First-principles data

monoclinic ZrO$_2$ [No. 14], point defect Te$_\text{O}$, O site in a shell of 4 Zr, mean radius 2.21 Å, charge states +5 and +4 with net moments of 1 μB and 0 μB respectively, the +5 state being metastable by HISS (remark: it has rearranged away from the named sites; one charge is never the lowest (negative U); an unsure charge correction; this method missed its lab check) -> (5+/4+) defect level above the top of the valence band 1.25 eV, (5+/4+) defect level below the bottom of the conduction band 4.89 eV
sulfur–krypton neutral-atom pair in isolation, lowest state identified, negative values mean the krypton end is negative by scalar-relativistic r2SCAN -> electric dipole moment at an internuclear distance of 0.2 Å -1.07 D, electric dipole moment at an internuclear distance of 0.25 Å -2.64 D, electric dipole moment at an internuclear distance of 0.3 Å -2.59 D, electric dipole moment at an internuclear distance of 0.35 Å -1.31 D, electric dipole moment at an internuclear distance of 0.4 Å -1.14 D, electric dipole moment at an internuclear distance of 0.45 Å 0.05 D
gaseous CH2Br, name: bromomethyl radical by ωB97X-D3(BJ) -> C partial atomic charge (Hirshfeld) -0.11 e, Hirshfeld charge on each H atom 0.06 e, Br partial atomic charge (Hirshfeld) 0.00 e, integrated spin density on the C atom (Hirshfeld partitioning) 0.73, integrated spin density on each H atom (Hirshfeld partitioning) 0.04, integrated spin density on the Br atom (Hirshfeld partitioning) 0.18
amorphous mixed oxide of indium, gallium and zinc in the atomic proportions 4:2:3, O atom (of a hydroxyl; neighbours In at 2.17 Å (which has 5 O), In at 2.32 Å (6 O), In at 2.43 Å (5 O); H at 0.977 Å; 0.98 Å from the defect) at an O vacancy holding two H (charge +2; as one H on metal and a hydroxyl; the missing O was bonded to 3 In; nearest metals In at 2.1 Å, In at 2.5 Å, Zn at 2.8 Å, In at 2.9 Å and Zn at 3.4 Å) by DFT-r2SCAN (remark: such values missed their lab check; a learned potential made the glass) -> C_Q(¹⁷O) -5.78 MHz, asymmetry η$_Q$ of the quadrupole coupling tensor 0.64
amorphous TiO$_2$ with 4.1 OH/nm², bis(ethylcyclopentadienyl)ruthenium adsorbed on a full inhibitor layer of aniline (bound by aniline + OH* → C6H6N* + H2O; 2.7 per nm²), 1.46 nm² supercell by transition-state theory on r2SCAN+rVV10 (remark: not checked against measurements; one patch of a glass that a learned potential made; with estimated vibrations) -> Arrhenius E$_{des}$ for intact molecular desorption at 250 °C 0.99 eV, log10 of the pre-exponential factor for molecular desorption in s⁻¹ at 250 °C 18.2, lg(k$_{des}$/s⁻¹), molecular desorption, T = 150 °C 6.5, lg(k$_{des}$/s⁻¹), molecular desorption, T = 250 °C 8.7, lg(k$_{des}$/s⁻¹), molecular desorption, T = 350 °C 10.3
bare copper(111), reaction Hf(NEtMe)4 → C12H31HfN4* + H* (by C-H scission; Hf(NEtMe)4 = tetrakis(ethylmethylamido)hafnium) at a full inhibitor layer of ethanol (bound by EtOH → C2H5O* + ½ H2; 4.7 per nm²), less one molecule per cell,, 1.48 nm² periodic slab, gas held at 10 Pa by transition-state theory on optB88-vdW//r2SCAN+rVV10 (remark: not checked against measurements; a product has no bond to the surface, and might desorb; with estimated vibrations) -> log10 of the reverse rate constant in s⁻¹ at 250 °C 11.0
Al(CH$_3$)$_2$* + CuI* → Al(CH$_3$)$_2$I* + Cu* on θ-CuAl$_2$(001) (Al termination) by rev-vdW-DF2 (remark: this method missed its lab check) -> E$_{TS}$ − E$_{IS}$, with the reactants adsorbed separately as the initial state 0.63 eV
amorphous SiO$_2$ with an OH coverage of 4.1 nm⁻², etch step (*O)SiF3 + CF2(g) → SiF3-CF2-*O (CF2 inserting into the Si-O back bond; once the site has reacted with 2 HF), 1.45 nm² cell, Si site starting with 1.56, 1.57 and 1.57 Å bonds to F and one 1.60 Å bond to O by r2SCAN+rVV10 (remark: one patch of a glass that a learned potential made; one site of one small amorphous model; the surface is metastable, as it has a lower form) -> interatomic Si-C distance in the activated complex (bond made by the reaction) 1.91 angstrom, interatomic O-C distance in the activated complex (bond made by the reaction) 1.62 angstrom, Si-O separation at the saddle point (bond broken in the reaction) 1.81 angstrom, lower bound on the imaginary frequency of the transition state 155 1/cm
Ru substituting for Al at the Σ3 (111)[1-10] symmetric tilt grain boundary in CsCl-type NiAl, substituting on the most compressed Al site, one solute atom per 0.57 nm² by DFT-r2SCAN (remark: not checked against measurements) -> energy change on moving the solute from a substitutional site in bulk NiAl to the segregation site 0.00 eV
phosphorus–potassium neutral-atom pair in isolation, spin treatment: unrestricted, state: lowest found by scalar-relativistic r2SCAN -> number of spin-up minus spin-down electrons with the atoms 0.15 Å apart 2, number of spin-up minus spin-down electrons with the atoms 0.2 Å apart 2, number of spin-up minus spin-down electrons with the atoms 0.25 Å apart 2, number of spin-up minus spin-down electrons with the atoms 0.3 Å apart 2, number of spin-up minus spin-down electrons with the atoms 0.35 Å apart 0.00, number of spin-up minus spin-down electrons with the atoms 0.4 Å apart 0.00
zinc blende AlP, point defect Cu$_\text{Al}$, 1×10²⁰ cm⁻³ of defects in the -2 charge state, neglecting phonon-carrier scattering by PBEsol (partly with r2SCAN force constants) + T-matrix and Boltzmann transport (remark: the same calculation in r2SCAN missed its lab check on dopants that give free carriers) -> average inverse relaxation time for phonon-defect scattering at 1 THz (mass term only) 0.086 ns⁻¹, average inverse relaxation time for phonon-defect scattering at 1.5 THz (mass term only) 0.57 ns⁻¹, average inverse relaxation time for phonon-defect scattering at 2 THz (mass term only) 2.9 ns⁻¹, average inverse relaxation time for phonon-defect scattering at 3 THz (mass term only) 56 ns⁻¹, average inverse relaxation time for phonon-defect scattering at 4 THz (mass term only) 40 ns⁻¹, average inverse relaxation time for phonon-defect scattering at 6 THz (mass term only) 24 ns⁻¹
amorphous mixed oxide of indium, gallium and zinc in the atomic proportions 1:2:1, Zn atom (bonded to 4 O at 1.96 to 2.06 Å), undefected host, quenched structure no. 2 by DFT-r2SCAN (remark: such values missed their lab check; a learned potential made the glass) -> ⁶⁷Zn quadrupole coupling constant (C_Q) 16.4 MHz, asymmetry η$_Q$ of the quadrupole coupling tensor 0.73